Simulation summary

rhombohedral lanthanum bismuth telluride La$_{2}$BiTe (space group R$\bar{3}$m)
functional: r2SCAN+rVV10
1064 nm reflectivity contrast between light polarizations: 5 points